According to DFT (PBEsol), YNiSi [Pnma] (crystal structure from r2SCAN, cell edges b, a, c in order of increasing length) has a ballistic conductance per area (across the (111) plane) of 0.549 ×10¹⁵ S/m².
According to PBEsol on rescaled r2SCAN geometries, a free-standing (111) slab, 1.76 nm thick, of Rh (rhodium) [Fm-3m] (thickness: 8 atomic layers, adsorbate: N (ordered, top side only), coverage: 8 atoms/nm²) (remark: functionals differ widely on its moments) has a density of states at the Fermi level (per atom of the conductor) of 1.41 states/(eV atom).
At the ωB97X-D3(BJ) level, gaseous IrF5⁻ (doublet, anion of: iridium pentafluoride) shows a shortest Ir-F distance (center to ligand) of 1.893 Å, a longest Ir-F distance (center to ligand) of 1.916 Å, a smallest F-Ir-F angle of 90 degrees and a largest F-Ir-F angle of 175 degrees.
According to PBE0-D3(BJ)//ωB97X-D3(BJ), the gas-phase dissociation Ir(OMe) → Ir + OCH3 (remark: not checked against measurements) has a bond dissociation energy at 0 K of 2.67 eV.
At the HSE06-D3(BJ)//r2SCAN+rVV10 level, the reaction La* + 3 F* + HCl(g) → La vacancy + LaF2Cl(g) + HF(g) at a top La atom (originally bonded to 9 F) on (0001)-oriented LaF3 surface (in-plane supercell area: 1.33 nm2) (remark: r2SCAN+rVV10 missed its lab check on which materials etch) shows an overall reaction energy per atom removed of 5.81 eV.
At the DFT (r2SCAN) level, an In atom (bonded to 5 O; to 6 O without the defect; 3.35 Å from the defect) at an O vacancy (charge +2; the missing O was bonded to 2 In and 1 Ga; nearest metals In at 2.2 Å, Ga at 2.5 Å, Zn at 3.2 Å, Zn at 3.3 Å and In at 3.3 Å) in amorphous mixed oxide of indium, gallium and zinc in the atomic proportions 5:1:6 (remark: not checked against measurements; a learned potential made the glass; includes a lasting rearrangement of the glass; without the cell's charged background, about 0.2 eV higher per unit of positive charge; with the core hole its sign may differ) shows an initial-state In 1s binding-energy shift (relative to its element's mean in the defect-free film) of 0.11 eV and an initial-state In 1s binding-energy shift (relative to the same atom without the defect) of -0.42 eV.
According to DFT (r2SCAN), an O atom (bonded to 3 Ga; 2.81 Å from the defect) at interstitial H (charge -1; as H on metal; nearest metals Ga at 1.6 Å, Ga at 2.0 Å, Ga at 2.8 Å, In at 3.2 Å and In at 3.2 Å) in amorphous oxide of In and Ga in the atomic ratio 1:1 (remark: such values missed their lab check; a learned potential made the glass; usually not the lowest form at this charge) has a quadrupole coupling C_Q of ¹⁷O of 5.67 MHz and a field-gradient asymmetry η of 0.27.
At the RPA@PBEsol//r2SCAN+rVV10 level, H2S adsorbed on the clean Cu(111) surface (not dissociated, surface concentration 1.14E14 cm-2) (remark: this method missed its lab check) shows an adsorption energy (negative if bound) of -0.31 eV.
According to HSE06 on r2SCAN geometries, a Zn atom (bonded to 3 O and 1 H; to 4 O without the defect; 1.97 Å from the defect) at an O vacancy holding one H (charge +1; as H on metal; the missing O was bonded to 1 In and 3 Zn; nearest metals Zn at 1.9 Å, In at 1.9 Å, Zn at 2.0 Å, Zn at 3.1 Å and Zn at 3.2 Å) in a-InGaZnO4 at a low density of 4.75 g/cm³ (remark: such values missed their lab check; a learned potential made the glass) has a quadrupole coupling C_Q of ⁶⁷Zn of -35.7 MHz.
At the rev-vdW-DF2//r2SCAN+rVV10 level, the reaction NH2* + PhCOOH → C7H5O2* + NH3 (PhCOOH = benzoic acid) on amorphous Si3N4 with 4.3 NH2 and 4.3 NH per nm² (1.16 nm² cell) (remark: r2SCAN+rVV10 missed its lab check on barriers; its edge-sharing tetrahedra may be unusually reactive; one patch of a glass that a learned potential made; the slab has a lower form) shows an activation barrier (from the adsorbed state) of 0.88 eV and a transition-state energy (relative to the separated reactants) of -0.21 eV.
At the r2SCAN-D4//rev-vdW-DF2 level, the sublimation Zn2(C7H12NS2)4(s) → Zn2(C7H12NS2)4(g) (C7H12NS2 has SMILES S=C([S-])N1CCCCCC1) (P21/c molecular crystal with 2 formula units in the primitive unit cell) (remark: the same calculation in rev-vdW-DF2 missed its lab check on differences between like compounds) shows a static sublimation energy (no vibrations) of 259.8 kJ/mol, a sublimation enthalpy at 298 K (estimated as the static energy minus 2RT) of 254.9 kJ/mol and a D4 dispersion part of the static sublimation energy of 160.4 kJ/mol.
At the ωB97X-D3(BJ) level, gaseous PbBr⁺ (singlet, cation of: lead monobromide) shows a Pb-Br distance of 2.461 Å.